Simulation summary

the Pd6Au5Bi (011) surface (space group Immm, orthorhombic) was studied in RPBE, where its vacuum work function equals 4.34 eV. Within r²SCAN+rVV10, the Zr5CuSb3 (10-10) surface (space group P63/mcm, hexagonal) is found to have a vacuum work function of 4.18 eV. the NdPt2AlSi (101) surface (space group P4/nmm, tetragonal) was studied in r2SCAN, where its vacuum work function equals 3.30 eV. Within r2SCAN, the (110) surface of LiPdGa2 (space group Fm-3m) is found to have a vacuum work function of 3.68 eV. the Sr2Rh2Sb (11-1) surface (space group C2/c, monoclinic) was studied in r2SCAN, where its vacuum work function equals 2.75 eV. Within r2SCAN, the SrAuIn (112) surface (space group Pnma, orthorhombic) is found to have a vacuum work function of 3.32 eV. the Er2GaAl3 (10-17) surface (space group R-3m, rhombohedral) was studied in r2SCAN, where its vacuum work function equals 3.49 eV. Within r2SCAN, the (231) surface of TiRh4 (space group I4/m) is found to have a vacuum work function of 4.43 eV. Within r²SCAN+rVV10, the cubic perovskite BaNbO3 (210) surface is found to have a vacuum work function of 2.18 eV. Within r2SCAN, the Zr5TiN6 (312) surface (space group Cmcm, orthorhombic) is found to have a vacuum work function of 3.63 eV. Within r2SCAN, the MgCoGa2 (112) surface (space group Cmcm, orthorhombic) (no spin) is found to have a vacuum work function of 4.13 eV. the MnFe5Al6 (100) surface (space group Cmmm, orthorhombic) was studied in r2SCAN, where its vacuum work function equals 4.55 eV. the D022 TaPd3 (112) surface (space group I4/mmm, tetragonal) was studied in r2SCAN, where its vacuum work function equals 4.89 eV. Within r2SCAN, the La2Ru (010) surface (space group Pnma, orthorhombic) is found to have a vacuum work function of 2.70 eV. Within r2SCAN, the TbNb2Al4 (001) surface (space group I4/mmm, tetragonal) is found to have a vacuum work function of 3.64 eV. The (10-13) surface of SrGaGe2 (space group P-3m1) was studied in r²SCAN+rVV10, where its vacuum work function equals 3.91 eV. Within r2SCAN, the Ba2NiSn6 (10-10) surface (space group P-3m1, trigonal) (no spin) is found to have a vacuum work function of 2.94 eV. the Sc6As5Se (10-1) surface (space group C2/m, monoclinic) was studied in r2SCAN, where its vacuum work function equals 3.83 eV. the NbNi2B2 (112) surface (space group I4/mmm, tetragonal) was studied in r2SCAN, where its vacuum work function equals 4.81 eV. the K2Pt2Sn (111) surface (space group C2/c, monoclinic) was studied in r²SCAN+rVV10, where its vacuum work function equals 2.28 eV. Within r²SCAN+rVV10, the C49 titanium disilicide (021) surface is found to have a vacuum work function of 4.89 eV. In the lab, TiSi2 (Fddd) shows a work function of 3.95 eV. the Zr5S2 (510) surface (space group C2/c, monoclinic) was studied in r²SCAN+rVV10, where its vacuum work function equals 3.72 eV. the Sc2In3 (121) surface (space group P4/m, tetragonal) was studied in r2SCAN, where its vacuum work function equals 4.01 eV. Within r2SCAN, the (111) surface of Co3Pt5 (space group Cmmm) is found to have a vacuum work function of 4.96 eV.